Calculated properties

When the lanthanum palladium silicide LaPdSi [P6̄m2, #187] is calculated with r2SCAN-L, the volume is 22.5 Å3/atom.
When Pt2CuAl [Pmmm] is calculated with TM, the volume is 13.6 Å3/atom.
When the indium gallium aluminum phosphide InGa₂AlP₄ [P4̄2m, #111] is calculated with DFT (PBEsol), the volume is 21.4 Å3/atom.
When BeSeTe₄Zn₄ [Imm2, #44] is calculated with PET-OMAD-S+D3(BJ) (machine-learned potential), the volume is 24.6 Å3/atom.